B19 MoIr (Pmma), -2% uniaxial strain along [001] by DFT (PBEsol) (remark: doubtful) → energy difference ΔE with respect to the unstrained lattice 9.979 meV/atom
In2O3 (P63/mmc) by hybrid DFT (HSE06) → calculated energy gap 2.21 eV [expt.: In2O3 (cubic, Ia-3): band gap = 2.8 eV (direct)]
Cd₃SSeTe (#156) by mTASK → hole effective mass (harmonic mean over directions) 0.347 m0
Zn<sub>6</sub>S<sub>3</sub>Se<sub>2</sub>Te (No. 156), (0001) biaxial strain, ε = +1.5% by Stillinger-Weber (force field) → lowest Γ-point phonon frequency excluding acoustic modes (imaginary reported as negative) 39.26 cm⁻¹
Ga2AlP3 (C222) by hybrid DFT (HSE06) → calculated minimum direct band gap 2.330 eV
La4Se3S3 (Pmc21) by DFT (r2SCAN) → calculated energy gap 1.21 eV
Pd<sub>2</sub>SeS<sub>3</sub> (No. 164) by PBEsol+DMFT → maximum dynamically screened moment of a d shell in the paramagnetic state 0.045 μB, largest instantaneous d-shell magnetic moment 0.996 μB, m*/m<sub>band</sub> 1.042
SrC<sub>2</sub> (No. 12), in the CaC<sub>2</sub> lattice by DFT (PBEsol) → calculated energy gap 1.64 eV
CaIn2TiO6 (R3) by DFT (r2SCAN) → enthalpy of formation -2.56 eV atom⁻¹
RaPdBr6 (R-3m) by DFT (r2SCAN) → density 5.326 g/cc, avg. NN distance r<sub>NN</sub> 2.614 Å, a 10.20 Å, c-axis lattice parameter 8.435 Å, d<sub>avg</sub> (Br site to first-shell neighbours) 2.498 Å
PbGe<sub>3</sub> (No. 115) by PET-OMat-S (machine-learned potential) (remark: metallic, and in good metals electrons carry most of the heat; the lattice part leaves out scattering by electrons, so may be too high) → lowest Γ-point phonon frequency excluding acoustic modes (imaginary reported as negative) 42.98 cm⁻¹, Tr(κ<sub>L</sub>)/3 at 300 K 10.79 W m⁻¹ K⁻¹, κ<sub>L</sub> (⊥ c, 300 K) 12.00 W m⁻¹ K⁻¹, lattice thermal conductivity κ<sub>L</sub> along c at 300 K 8.357 W m⁻¹ K⁻¹, isotopically pure lattice thermal conductivity κ<sub>pure</sub> at 300 K, averaged over x, y and z 11.07 W m⁻¹ K⁻¹
BeCd2ZnSe4 (R3m) by PET-MAD-S 1.6 (machine-learned potential) → enthalpy of formation -0.76 eV atom⁻¹
NbRuBi (F-43m) by OFR2 → atomic volume 20.3 A^3/atom
InGaSSe (P63mc) by HSE06+D3(BJ) → calculated minimum direct band gap 1.489 eV
chalcopyrite CdGeAs<sub>2</sub> by hybrid DFT (HSE06) → enthalpy of formation -0.16 eV atom⁻¹ [expt.: formation enthalpy = -64.8 kJ/mol, or -0.168 eV/atom]
SrCaZnAs<sub>2</sub> (No. 36) by hybrid DFT (HSE06) → calculated energy gap 1.40 eV